DFT results

| crystal | space group | case | functional | remark | formation energy with Fermi level in mid gap [eV] | most stable charge with Fermi level in mid gap [e] |
|---|---|---|---|---|---|---|
| ordered Mg0.5Zn0.5O | Pmc21 | Ir-on-Zn substitution, ordered alloy, chemical potentials referenced to the elemental phases | rev-vdW-DF2 with HSE06 band edges | not checked against measurements | 4.94 | 1 |